Relaxed structures from a DFT study of the reaction Si2H6(g) + H* → Si2H5* + H2(g) (exchange with a surface group; the molecule's Si atom gives one of its own H atoms to the leaving group, and takes the surface's) at a surface Ge atom on H-covered Ge(110)

They can include metastable forms and reference structures, such as a clean host or a free molecule. Learned potentials proposed many of the starting structures, and made any amorphous part.

A slab (Ge60H30Si2), relaxed in r2SCAN+rVV10 with the first 24 atoms held:
92
Lattice="12.0007 0 0 0 11.3144 0 0 0 30" pbc="T T F"
H 0 0.889 6
H 4 0.889 6
H 8.001 0.889 6
H 2 3.354 6
H 6 3.354 6
H 10.001 3.354 6
H 0 6.546 6
H 4 6.546 6
H 8.001 6.546 6
H 2 9.011 6
H 6 9.011 6
H 10.001 9.011 6
Ge 0 0 7.257
Ge 4 0 7.257
Ge 8.001 0 7.257
Ge 2 4.243 7.257
Ge 6 4.243 7.257
Ge 10.001 4.243 7.257
Ge 0 5.657 7.257
Ge 4 5.657 7.257
Ge 8.001 5.657 7.257
Ge 2 9.9 7.257
Ge 6 9.9 7.257
Ge 10.001 9.9 7.257
Ge 0 1.415 9.237
Ge 4 1.415 9.236
Ge 8 1.415 9.236
Ge 2 2.826 9.235
Ge 6 2.827 9.236
Ge 10 2.827 9.237
Ge 0 7.074 9.233
Ge 4 7.073 9.236
Ge 8 7.073 9.237
Ge 2 8.486 9.237
Ge 6 8.485 9.237
Ge 10 8.485 9.236
Ge 0 0.003 11.232
Ge 4 0.002 11.229
Ge 8 0.002 11.229
Ge 2 4.241 11.227
Ge 6 4.241 11.228
Ge 10 4.241 11.23
Ge 0 5.656 11.22
Ge 4 5.657 11.227
Ge 8 5.657 11.228
Ge 2 9.901 11.228
Ge 6 9.9 11.229
Ge 10 9.901 11.227
Ge 0 1.412 13.23
Ge 3.999 1.414 13.224
Ge 8 1.417 13.223
Ge 2 2.83 13.222
Ge 5.999 2.829 13.223
Ge 10.002 2.83 13.228
Ge 0 7.073 13.208
Ge 4 7.071 13.22
Ge 8 7.071 13.22
Ge 2.001 8.485 13.22
Ge 6 8.485 13.222
Ge 10 8.485 13.218
Ge 2.004 4.259 15.196
Ge 6.001 4.261 15.194
Ge 9.999 4.262 15.202
Ge 0.002 5.64 15.176
Ge 4.002 5.646 15.196
Ge 7.999 5.647 15.196
Ge 2 9.907 15.197
Ge 6 9.915 15.194
Ge 9.997 9.911 15.192
Ge -0.001 11.291 15.202
Ge 3.997 11.296 15.194
Ge 8 11.298 15.191
H 3.997 0.877 16.448
H 8.003 0.878 16.446
H 2 3.354 16.442
H 6.001 3.365 16.448
H 4.004 6.548 16.445
H 7.995 6.547 16.447
H 0.005 6.571 16.409
H 2.006 9.003 16.445
H 6.002 9.019 16.448
H 9.983 9.008 16.439
H 11.999 0.873 16.456
H 10.006 3.367 16.456
H 0.056 4.372 18.349
H 1.993 5.801 18.317
H 10.035 7.081 18.39
H 11.961 8.53 18.352
Si 0.726 5.507 19.036
Si 11.324 7.389 19.06
H 1.063 5.081 20.419
H 11.037 7.811 20.456

A slab (Ge60H30Si2), relaxed in r2SCAN+rVV10 with the first 24 atoms held:
92
Lattice="12.0007 0 0 0 11.3144 0 0 0 30" pbc="T T F"
H 0 0.889 6
H 4 0.889 6
H 8.001 0.889 6
H 2 3.354 6
H 6 3.354 6
H 10.001 3.354 6
H 0 6.546 6
H 4 6.546 6
H 8.001 6.546 6
H 2 9.011 6
H 6 9.011 6
H 10.001 9.011 6
Ge 0 0 7.257
Ge 4 0 7.257
Ge 8.001 0 7.257
Ge 2 4.243 7.257
Ge 6 4.243 7.257
Ge 10.001 4.243 7.257
Ge 0 5.657 7.257
Ge 4 5.657 7.257
Ge 8.001 5.657 7.257
Ge 2 9.9 7.257
Ge 6 9.9 7.257
Ge 10.001 9.9 7.257
Ge 0.001 1.415 9.237
Ge 4.001 1.415 9.236
Ge 8.001 1.415 9.236
Ge 2.001 2.828 9.237
Ge 6.001 2.826 9.233
Ge 10.001 2.827 9.236
Ge 0.001 7.073 9.236
Ge 4.001 7.074 9.236
Ge 8.001 7.074 9.236
Ge 2.001 8.485 9.236
Ge 6.001 8.485 9.237
Ge 10.002 8.485 9.236
Ge 0.001 0 11.229
Ge 4.002 0 11.227
Ge 8.002 0 11.228
Ge 2.001 4.244 11.229
Ge 6.001 4.245 11.22
Ge 10.001 4.244 11.226
Ge 0.001 5.659 11.228
Ge 4.002 5.66 11.229
Ge 8.001 5.66 11.227
Ge 2.002 9.899 11.228
Ge 6.002 9.898 11.232
Ge 10.002 9.898 11.229
Ge 0.001 1.416 13.221
Ge 4.002 1.416 13.218
Ge 8.003 1.417 13.219
Ge 2.002 2.829 13.222
Ge 6.002 2.829 13.209
Ge 10.003 2.831 13.218
Ge 0.002 7.074 13.221
Ge 4.004 7.072 13.226
Ge 8.001 7.068 13.226
Ge 2.003 8.485 13.222
Ge 6.003 8.488 13.23
Ge 10 8.485 13.224
Ge 2.004 4.257 15.196
Ge 6.004 4.253 15.182
Ge 10.008 4.257 15.193
Ge 0.005 5.643 15.193
Ge 4.005 5.639 15.199
Ge 8.005 5.637 15.2
Ge 2.001 9.917 15.191
Ge 6.001 9.923 15.203
Ge 10 9.919 15.194
Ge 0.001 11.3 15.192
Ge 3.999 11.304 15.192
Ge 8.002 11.307 15.196
H 0.002 0.882 16.446
H 3.987 0.892 16.441
H 8.008 0.895 16.446
H 5.996 3.322 16.411
H 2.002 3.36 16.45
H 10.019 3.353 16.439
H 0.003 6.538 16.447
H 7.999 6.542 16.447
H 2.003 9.023 16.446
H 9.999 9.024 16.449
H 4.009 6.535 16.452
H 6.002 9.024 16.454
H 8.121 4.152 18.229
H 5.689 1.507 18.285
H 5.988 5.274 18.37
Si 6.915 4.35 19.075
Si 5.888 2.298 19.527
H 4.566 2.516 20.167
H 7.335 4.991 20.349
H 6.737 1.508 20.456

A slab (Ge60H30Si2), relaxed in r2SCAN+rVV10 with the first 24 atoms held:
92
Lattice="12.0007 0 0 0 11.3144 0 0 0 30" pbc="T T F"
H 0 0.889 6
H 4 0.889 6
H 8.001 0.889 6
H 2 3.354 6
H 6 3.354 6
H 10.001 3.354 6
H 0 6.546 6
H 4 6.546 6
H 8.001 6.546 6
H 2 9.011 6
H 6 9.011 6
H 10.001 9.011 6
Ge 0 0 7.257
Ge 4 0 7.257
Ge 8.001 0 7.257
Ge 2 4.243 7.257
Ge 6 4.243 7.257
Ge 10.001 4.243 7.257
Ge 0 5.657 7.257
Ge 4 5.657 7.257
Ge 8.001 5.657 7.257
Ge 2 9.9 7.257
Ge 6 9.9 7.257
Ge 10.001 9.9 7.257
Ge -0.001 1.416 9.235
Ge 4 1.415 9.237
Ge 8 1.415 9.237
Ge 2 2.827 9.236
Ge 6 2.827 9.238
Ge 10 2.827 9.236
Ge 0 7.073 9.237
Ge 4 7.073 9.234
Ge 8 7.073 9.235
Ge 2 8.486 9.237
Ge 6 8.485 9.236
Ge 10 8.486 9.237
Ge -0.001 0.001 11.226
Ge 4.001 0.003 11.231
Ge 7.998 0.003 11.231
Ge 1.999 4.24 11.228
Ge 6 4.241 11.232
Ge 10 4.241 11.228
Ge 0 5.657 11.228
Ge 3.999 5.656 11.222
Ge 8 5.656 11.224
Ge 2 9.902 11.228
Ge 6 9.9 11.228
Ge 9.999 9.901 11.228
Ge -0.001 1.41 13.221
Ge 4.003 1.415 13.229
Ge 7.996 1.417 13.226
Ge 1.999 2.824 13.22
Ge 5.999 2.838 13.237
Ge 10.001 2.825 13.22
Ge 3.998 7.072 13.209
Ge 8.001 7.072 13.214
Ge 12 7.071 13.221
Ge 1.999 8.486 13.219
Ge 6 8.483 13.219
Ge 10 8.486 13.22
Ge 1.996 4.255 15.189
Ge 5.997 4.28 15.21
Ge 10 4.256 15.19
Ge 8.008 5.65 15.189
Ge 11.999 5.64 15.192
Ge 3.986 5.65 15.182
Ge 2.001 9.909 15.196
Ge 6.002 9.908 15.194
Ge 10 9.913 15.194
Ge 0.001 11.295 15.194
Ge 4.001 11.292 15.198
Ge 7.999 11.296 15.194
H 0.001 0.879 16.446
H 2.004 3.364 16.446
H 9.997 3.362 16.445
H 0 6.534 16.447
H 3.946 6.571 16.416
H 8.038 6.559 16.431
H 1.999 9.009 16.447
H 6.007 9.006 16.444
H 9.999 9.016 16.447
H 4.003 0.872 16.453
H 7.997 0.874 16.451
H 5.993 3.386 16.465
H 6.121 6.476 17.994
H 4.437 8.084 18.633
Si 5.177 6.873 19.071
H 4.204 5.769 19.274
H 7.376 8.374 20.788
Si 6.373 7.306 21.031
H 7.084 6.081 21.475
H 5.465 7.749 22.119

A slab (Ge60H28Si2), relaxed in r2SCAN+rVV10 with the first 24 atoms held:
90
Lattice="12.0007 0 0 0 11.3144 0 0 0 30" pbc="T T F"
H 0 0.889 6
H 4 0.889 6
H 8.001 0.889 6
H 2 3.354 6
H 6 3.354 6
H 10.001 3.354 6
H 0 6.546 6
H 4 6.546 6
H 8.001 6.546 6
H 2 9.011 6
H 6 9.011 6
H 10.001 9.011 6
Ge 0 0 7.257
Ge 4 0 7.257
Ge 8.001 0 7.257
Ge 2 4.243 7.257
Ge 6 4.243 7.257
Ge 10.001 4.243 7.257
Ge 0 5.657 7.257
Ge 4 5.657 7.257
Ge 8.001 5.657 7.257
Ge 2 9.9 7.257
Ge 6 9.9 7.257
Ge 10.001 9.9 7.257
Ge 0.001 1.416 9.236
Ge 4 1.414 9.237
Ge 7.999 1.416 9.235
Ge 2.002 2.829 9.236
Ge 5.999 2.829 9.235
Ge 10.001 2.828 9.235
Ge 0.002 7.074 9.235
Ge 4 7.071 9.243
Ge 7.999 7.073 9.235
Ge 2.001 8.484 9.236
Ge 5.999 8.483 9.235
Ge 10 8.482 9.234
Ge 2.003 4.242 11.229
Ge 5.998 4.246 11.225
Ge 10.003 4.25 11.221
Ge 0.004 5.661 11.226
Ge 4 5.664 11.248
Ge 8 5.66 11.227
Ge 2 9.897 11.228
Ge 6 9.895 11.228
Ge 9.999 9.895 11.225
Ge 4.001 11.311 11.228
Ge 8 11.312 11.224
Ge 11.998 11.31 11.223
Ge 4.003 1.404 13.225
Ge 8.007 1.427 13.205
Ge 11.994 1.414 13.21
Ge 1.998 2.812 13.209
Ge 5.998 2.826 13.21
Ge 10.003 2.838 13.211
Ge -0.001 7.071 13.223
Ge 8.001 7.07 13.223
Ge 1.995 8.49 13.227
Ge 6.005 8.489 13.228
Ge 10.001 8.486 13.222
Ge 3.998 7.081 13.255
Ge 8.017 0.011 15.177
Ge 2.002 4.239 15.174
Ge 5.99 4.255 15.179
Ge 10 4.257 15.19
Ge 0.005 5.634 15.189
Ge 7.995 5.637 15.192
Ge 3.99 5.651 15.243
Ge 1.993 9.926 15.195
Ge 6.03 9.935 15.188
Ge 10.003 9.924 15.189
Ge 4.008 11.292 15.206
Ge 11.999 11.312 15.187
H 8.017 0.906 16.432
H 11.994 0.898 16.438
H 5.999 3.348 16.426
H 1.994 3.353 16.437
H 10.002 3.354 16.439
H 0.002 6.531 16.441
H 7.99 6.537 16.444
H 1.959 9.028 16.446
H 6.093 9.049 16.442
H 9.994 9.035 16.448
H 4.007 0.882 16.454
Si 3.814 6.662 17.405
H 4.324 8.055 17.463
H 2.371 6.687 17.77
H 6.425 5.311 18.589
H 4.469 3.921 18.85
Si 4.977 5.314 18.922
H 4.809 5.814 20.311
